Calculated properties

Compound	Space group	Case	Theory	Net magnetic moment [μB per atom]
Ni<sub>3</sub>Fe	Pmmn	(100)-oriented surface, 4.0 Å thick layer	PBEsol	1.19
MnSiSb<sub>2</sub>	P3m1	(11-20)-oriented surface, 8.1 Å thick layer	PBEsol	0.75
CoPdGe	P4/nmm	(100) surface, 7.1 Å film	optB88-vdW	0.25
TiIrO<sub>3</sub>	R3c	-	LAK	0.20